First-principles data

According to DD-PBE0 on HSE06 geometries, an indium substitutional neighboring an indium substitutional in c-Si (charge -1, spin 1/2, about D3d symmetry, nucleus: Si with 4 Si at 2.34 to 2.36 Å, 5.83 Å from the atom with the most spin, mean of 6 alike) (remark: the isotropic part lacks core polarization) has an A_iso(²⁹Si) of -13.1 MHz and a b(²⁹Si) (A∥ = a + 2b) of -1.79 MHz.